{"formula": "monoclinic Ni3In2Sb2", "sg": "#12", "xc": "r2SCAN", "a-axis length [Å]": 12.37, "b lattice parameter [Å]": 4.104, "c-axis length [Å]": 5.080, "mass density [g/cm^3]": 8.542, "average nearest-neighbor distance ⟨d_NN⟩ [Å]": 2.556, "cell angle beta (conventional cell) [deg]": 101.8}
{"formula": "hexagonal CuGa2SiN4", "sg": "#187", "xc": "PBEsol", "a-axis length [Å]": 3.190, "c-axis length [Å]": 9.340}
{"formula": "trigonal PbSi5C6", "sg": "#156", "case": "Ga(Si) center (site 1 of 5), 1 in 15", "xc": "PBEsol", "a-axis length [Å]": 3.183, "c-axis length [Å]": 15.88, "relative variation of the volume per atom [%]": 0.798}
{"formula": "trigonal BaNa2S2", "sg": "#164", "xc": "r2SCAN", "a-axis length [Å]": 4.571, "c-axis length [Å]": 7.451, "mass density [g/cm^3]": 3.047, "average nearest-neighbor distance ⟨d_NN⟩ [Å]": 2.891, "smallest interatomic separation [Å]": 2.811}
{"formula": "hexagonal VWN2", "sg": "#187", "case": "Co(V) center (site 1 of 2), 11.1% Co", "xc": "PBEsol", "a-axis length [Å]": 2.794, "c-axis length [Å]": 16.47, "average of the 6 shortest interatomic distances from the doping site [Å]": 2.128, "relative variation of the volume per atom [%]": 0.029}
{"formula": "rhombohedral GaF3 (gallium fluoride)", "sg": "#167", "case": "Hg(Ga) center, 1 in 8", "xc": "r2SCAN", "a-axis length [Å]": 4.950, "c-axis length [Å]": 13.42, "average of the 6 shortest interatomic distances from the doping site [Å]": 2.146, "relative variation of the volume per atom [%]": 3.014}
{"formula": "GeSi7", "sg": "Amm2", "case": "Bi substituting for Ge, 1 in 4", "xc": "r2SCAN", "a-axis length [Å]": 3.889, "b lattice parameter [Å]": 7.778, "c-axis length [Å]": 10.99, "average of the 4 shortest interatomic distances from the doping site [Å]": 2.634, "relative variation of the volume per atom [%]": 1.843}
{"formula": "rhombohedral InGaZnO4 (IGZO)", "sg": "#160", "xc": "PBEsol", "a-axis length [Å]": 3.313, "c-axis length [Å]": 25.75, "mass density [g/cm^3]": 6.392, "average nearest-neighbor distance ⟨d_NN⟩ [Å]": 1.982, "mean bond length at the Ga site for 5-fold coordination [Å]": 1.934, "expt.": "InGaZnO4 (R-3m): density = 6.1 g/cm³ (single crystal, epitaxial film, X-ray reflectivity)"}
{"formula": "ferroelectric orthorhombic hafnium oxide", "xc": "r2SCAN", "a-axis length [Å]": 5.222, "b lattice parameter [Å]": 5.008, "c-axis length [Å]": 5.036, "mass density [g/cm^3]": 10.61, "average nearest-neighbor distance ⟨d_NN⟩ [Å]": 2.052, "smallest interatomic separation [Å]": 2.025, "expt.": "HfO2 (tetragonal, P42/nmc): density = 10.01 g/cm³ (high-temperature phase)"}
{"formula": "TiSSe", "case": "Cl substituting for S in a sheet, 1 in 12", "xc": "PBEsol", "a-axis length [Å]": 3.412, "separation of the outermost nuclei along the surface normal [Å]": 3.029, "average of the 3 shortest interatomic distances from the doping site [Å]": 2.527, "change in the in-plane area per atom [%]": -0.136}
{"formula": "orthorhombic BaPbHfZrO6", "sg": "#47", "xc": "PBEsol", "a-axis length [Å]": 4.150, "b lattice parameter [Å]": 5.866, "c-axis length [Å]": 5.867, "mass density [g/cm^3]": 8.256, "average nearest-neighbor distance ⟨d_NN⟩ [Å]": 2.241, "mean bond length at the Zr site for 6-fold coordination [Å]": 2.082}
{"formula": "rhombohedral ordered In0.5Ga0.5S0.5Se0.5", "sg": "#160", "xc": "PBE+D3(BJ)", "a-axis length [Å]": 3.799, "c-axis length [Å]": 23.99, "mass density [g/cm^3]": 4.910, "average nearest-neighbor distance ⟨d_NN⟩ [Å]": 2.509, "mean interlayer distance [Å]": 7.998}
{"formula": "PbCdSeTe", "sg": "R3m", "case": "Cl substituting for Te, 14.3% Cl", "xc": "r2SCAN", "a-axis length [Å]": 4.310, "c-axis length [Å]": 21.29, "average of the 6 shortest interatomic distances from the doping site [Å]": 3.171, "relative variation of the volume per atom [%]": -0.489}
{"formula": "trigonal ordered Ge0.25Si0.75", "sg": "#156", "case": "Al(Si) center (next to 1 Ge and 3 Si), 1 in 27", "xc": "LDA", "a-axis length [Å]": 3.845, "c-axis length [Å]": 6.381, "average of the 4 shortest interatomic distances from the doping site [Å]": 2.419, "relative variation of the volume per atom [%]": 0.612}
{"formula": "ScAlN2", "sg": "R-3m", "case": "Ge substituting for Al, 1 in 7", "xc": "PBE", "a-axis length [Å]": 3.053, "c-axis length [Å]": 14.91, "average of the 6 shortest interatomic distances from the doping site [Å]": 2.083, "relative variation of the volume per atom [%]": 0.308}
{"formula": "TaNbSi4", "sg": "P2", "xc": "PBEsol", "a-axis length [Å]": 4.767, "b lattice parameter [Å]": 8.250, "c-axis length [Å]": 6.564}
{"formula": "orthorhombic ordered Mg0.6Zn0.4O", "sg": "#71", "xc": "PBEsol", "a-axis length [Å]": 2.999, "b lattice parameter [Å]": 4.235, "c-axis length [Å]": 14.98, "mass density [g/cm^3]": 4.952, "average nearest-neighbor distance ⟨d_NN⟩ [Å]": 2.111, "smallest interatomic separation [Å]": 2.104}
{"formula": "orthorhombic HfNb3N4", "sg": "#44", "xc": "PBE", "a-axis length [Å]": 3.018, "b lattice parameter [Å]": 11.09, "c-axis length [Å]": 5.235, "mass density [g/cm^3]": 9.724, "average nearest-neighbor distance ⟨d_NN⟩ [Å]": 2.211, "smallest interatomic separation [Å]": 2.201}
{"formula": "monoclinic ordered Si2.5Ge1.5C", "sg": "#5", "case": "Bi(Ge) center (site 1 of 2), 1 in 9", "xc": "PBE", "a-axis length [Å]": 11.45, "b lattice parameter [Å]": 5.233, "c-axis length [Å]": 8.107, "average of the 2 shortest interatomic distances from the doping site [Å]": 2.408, "relative variation of the volume per atom [%]": 2.822}
{"formula": "4H-silicon carbide", "sg": "#186", "case": "B(C) center (site 1 of 2), under -1.6% of biaxial strain in the (0001) plane, 1 in 16", "xc": "PBEsol", "a-axis length [Å]": 3.030, "c-axis length [Å]": 10.21, "average of the 4 shortest interatomic distances from the doping site [Å]": 1.929, "relative variation of the volume per atom [%]": 0.969}
{"formula": "orthorhombic PbSnO2", "sg": "#74", "case": "Al(Sn) center, 25% Al", "xc": "rev-vdW-DF2", "a-axis length [Å]": 5.467, "b lattice parameter [Å]": 5.551, "c-axis length [Å]": 9.862, "average of the 4 shortest interatomic distances from the doping site [Å]": 1.854, "relative variation of the volume per atom [%]": -3.075}
{"formula": "trigonal Ti2ZrSSe5", "sg": "#156", "case": "Bi(Se) center (site 3 of 5), 20% Bi", "xc": "PBE+D3(BJ)", "a-axis length [Å]": 3.542, "c-axis length [Å]": 18.41, "average of the 3 shortest interatomic distances from the doping site [Å]": 3.026, "relative variation of the volume per atom [%]": 4.008}
{"formula": "hexagonal ordered InTe0.5Se0.5", "sg": "#186", "case": "Sn(In) center (next to 1 In and 3 Te), 1 in 16", "xc": "r²SCAN+D3(BJ)", "a-axis length [Å]": 4.183, "c-axis length [Å]": 17.46, "average of the 4 shortest interatomic distances from the doping site [Å]": 2.882, "relative variation of the volume per atom [%]": 0.191}
{"formula": "rhombohedral ordered In0.5Al1.5O3", "sg": "#148", "xc": "PBEsol", "a-axis length [Å]": 4.880, "c-axis length [Å]": 15.23}
{"formula": "Rb4Au7Sn2", "sg": "R-3m", "case": "Ba substituting for Rb (17-fold site), 1 in 8", "xc": "PBE", "a-axis length [Å]": 6.906, "c-axis length [Å]": 29.82, "average of the 17 shortest interatomic distances from the doping site [Å]": 3.906, "relative variation of the volume per atom [%]": -0.538}
{"formula": "tetragonal NaCl (sodium chloride)", "sg": "#139", "xc": "PBE", "a-axis length [Å]": 4.026, "c-axis length [Å]": 5.693, "mass density [g/cm^3]": 2.103, "average nearest-neighbor distance ⟨d_NN⟩ [Å]": 2.846, "mean bond length at the Na site for 6-fold coordination [Å]": 2.847, "expt.": "NaCl (Fm-3m): density = 2.16 g/cm³ (300 K)"}
{"formula": "Be2ZnCdO4", "sg": "Pm", "xc": "PBEsol", "a-axis length [Å]": 4.715, "b lattice parameter [Å]": 2.937, "c-axis length [Å]": 5.664}
{"formula": "SrCaF4", "sg": "R-3m", "case": "Ag substituting for Ca, under -1.5% of biaxial strain in the (0001) plane ({111} on the underlying cubic axes), 1 in 4", "xc": "PBEsol", "a-axis length [Å]": 3.901, "c-axis length [Å]": 19.64, "average of the 8 shortest interatomic distances from the doping site [Å]": 2.380, "relative variation of the volume per atom [%]": 0.493}
{"formula": "Mg2SiO4", "sg": "Fd-3m", "xc": "PBE", "a-axis length [Å]": 8.149, "expt.": "a = 8.076 Å (γ (spinel), 300 K, X-ray diffraction)"}
{"formula": "InGaBi2", "sg": "R3m", "case": "Se substituting for Bi (next to 3 Ga and 1 In), 7.14% Se", "xc": "LDA", "a-axis length [Å]": 4.558, "c-axis length [Å]": 22.32, "average of the 4 shortest interatomic distances from the doping site [Å]": 2.670, "relative variation of the volume per atom [%]": -0.905}
{"formula": "rhombohedral MgZn2O3", "sg": "#146", "case": "Cl(O) center (site 3 of 4), 16.7% Cl", "xc": "r2SCAN", "a-axis length [Å]": 5.835, "c-axis length [Å]": 16.39, "average of the 4 shortest interatomic distances from the doping site [Å]": 2.459, "relative variation of the volume per atom [%]": 13.31}
{"formula": "GaP (gallium phosphide)", "xc": "PBEsol", "a-axis length [Å]": 5.436, "mass density [g/cm^3]": 4.164, "average nearest-neighbor distance ⟨d_NN⟩ [Å]": 2.354, "mean bond length at the P site for 4-fold coordination [Å]": 2.354, "expt.": "a = 5.45 Å (zincblende, table headed low temperature), density = 4.14 g/cm³ (zincblende, 300 K)"}